DFT results

Crystal	System	Method	Remark	Core-level Si 2p3/2 binding energy (from the vacuum level of the adsorbate-free surface, calibrated to one measured line) [eV]	Core-level Si 2p3/2 binding-energy shift (relative to the substrate's own line) [eV]
Si(100)-(2×1):F with F–Si–Si–F dimers	surface Si atom (bonded to F and 2 Si, and to C of the adsorbate; 1.4 Å below the adsorbate-free surface's top heavy atom) beside reacted pyridine (inserted into a surface Si-Si bond), coverage = 0.85/nm2	PBEsol ΔSCF on r2SCAN+rVV10 geometries	other products may be lower	106.59	0.96